Computed values

| Formula | Symmetry | Case | Functional | Result | expt. |
|---|---|---|---|---|---|
| Ge$_{5}$Si | P$\bar{3}$m1, No. 164 | ε$_{biax}$ = -3% in the (0001) plane | PET-OMAD-S (machine-learned potential) | lowest optical phonon at the zone centre (negative if imaginary) 37.12 cm⁻¹ | - |
| Li3N | P6/mmm | -1% uniaxial strain along [0001] | PBEsol | lowest optical phonon at the zone centre (negative if imaginary) -90.59 cm⁻¹; mean electronic relative permittivity 5.969; long-wavelength refractive index (mean over directions) 2.443 | unstrained Li3N (P6/mmm): refractive index = 2.12 (at 589 nm, only one index listed) |
| CdI$_{2}$ (cadmium(II) iodide) | - | two-dimensional structure, in-plane strain: -3%, biaxial | PBEsol+D3 | lowest optical phonon at the zone centre (negative if imaginary) 57.32 cm⁻¹ | - |
| Fe$_{6}$CoPt | Amm2, No. 38 | - | PET-OMat-S (machine-learned potential) | lowest optical phonon at the zone centre (negative if imaginary) 110.4 cm⁻¹ | - |